Simulation summary

HSE06 hybrid DFT gives the (100) surface of CaS5Sr4 in I4/mmm, #139 (8.4 Å thick layer) a specific surface energy of 0.84 J m-2.
DFT (PBEsol) predicts that the (100) surface of Al3AsSb2 in I-4m2, #119 (10.6 Å thick layer) has a specific surface energy of 0.66 J m-2.
r2SCAN meta-GGA predicts that the (100) surface of GeSn4Te5 in I4, #79 (4.9 Å thick layer) has a specific surface energy of 0.26 J m-2.
r2SCAN+rVV10 gives the (101) surface of Cd2GeSe4 in I-42m, #121 (15.7 Å thick layer) (remark: doubtful: it includes the strain energy of another functional's geometry) a specific surface energy of 0.37 J m-2.